Computed values

At the r2SCAN level, Zn2PdO4 in Imma, orthorhombic shows a mean force-constant self-term for Zn of 157 N/m, a mean force-constant self-term for Pd of 593 N/m and a mean force-constant self-term for O of 217 N/m.
According to r2SCAN, half-Heusler LuNiBi in F-43m has a mean force-constant self-term for Lu of 130 N/m, a mean force-constant self-term for Ni of 97 N/m and a mean force-constant self-term for Bi of 145 N/m.
At the r²SCAN+rVV10 level, AgI (silver(I) iodide) in P6_3mc, hexagonal shows a mean force-constant self-term for Ag of 39 N/m and a mean force-constant self-term for I of 60 N/m.
According to r2SCAN, YAg2InO4 in P-3m1, trigonal has a mean force-constant self-term for Ag of 127 N/m, a mean force-constant self-term for Y of 260 N/m, a mean force-constant self-term for In of 224 N/m and a mean force-constant self-term for O of 180 N/m.
At the r2SCAN level, orthorhombic BaCu2Se2 shows a mean force-constant self-term for Ba of 72 N/m, a mean force-constant self-term for Cu of 44 N/m and a mean force-constant self-term for Se of 100 N/m.
According to r²SCAN+rVV10, rock-salt lead(II) telluride has a mean force-constant self-term for Pb of 41 N/m and a mean force-constant self-term for Te of 56 N/m.
According to r2SCAN, IrSbTe in P2_13, cubic has a mean force-constant self-term for Ir of 244 N/m, a mean force-constant self-term for Sb of 205 N/m and a mean force-constant self-term for Te of 198 N/m.
According to r2SCAN, Ca(HSeO3)2·H2O in P-1, triclinic has a mean force-constant self-term for Ca of 116 N/m, a mean force-constant self-term for H of 224 N/m, a mean force-constant self-term for Se of 563 N/m and a mean force-constant self-term for O of 313 N/m.
At the r2SCAN level, Hf6Co7Al16 in Fm-3m shows a mean force-constant self-term for Hf of 153 N/m, a mean force-constant self-term for Co of 148 N/m and a mean force-constant self-term for Al of 158 N/m.
According to r²SCAN+rVV10, NaAcS2 in I4_1/amd, tetragonal has a mean force-constant self-term for Na of 25 N/m, a mean force-constant self-term for Ac of 133 N/m and a mean force-constant self-term for S of 77 N/m.
At the r2SCAN level, mazorite (tribarium phosphate) shows a mean force-constant self-term for Ba of 104 N/m, a mean force-constant self-term for P of 983 N/m and a mean force-constant self-term for O of 300 N/m.
According to r²SCAN+rVV10, ordered W0.25Mo0.75Se2 in P-6m2, hexagonal has a mean force-constant self-term for W of 368 N/m, a mean force-constant self-term for Mo of 352 N/m and a mean force-constant self-term for Se of 194 N/m.